With r²SCAN, we obtain for Sn_Mo substitutional defect in amorphous Mo2C (mean over sites) (remark: not checked against measurements; a learned potential made the glass; only 2 sites gave a value; sites were chosen for an easy hop of the host's atom) an Em into a neighbouring V_Mo of 0.60 eV.
With PBEsol on r2SCAN geometries, we obtain for Au_Mo substitutional defect in amorphous MoN (mean over sites) (remark: not checked against measurements; a learned potential made the glass; other atoms move most in some hops; some hops end in hardly any well; sites were chosen for an easy hop of the host's atom) an Em into a neighbouring V_Mo of 0.39 eV.